{"formula": "C on Hf's site near the interface of monoclinic HfO2(001) on amorphous SiO2", "case": "depth 0.4 Å into m-HfO2 measured from interface 2, 7 O neighbours", "xc": "r²SCAN", "remark": "one site in one model; a metastable level in HSE06; includes a wider rearrangement of the stack; its depth differs with its charge; the same calculation in HSE06 missed its lab check", "Et − EV (-1/-2, m-HfO2) [eV]": 2.69}